Simulation summary

Task: estimate the RPA@r2SCAN result for trigonal Ba2SrBi2 (space group P-3m1) (remark: doubtful: it includes the strain energy of another functional's geometry).
Answer: energy of mixing from Sr3Bi2 and Ba3Bi2 in the P-3m1 structure 25.97 meV/atom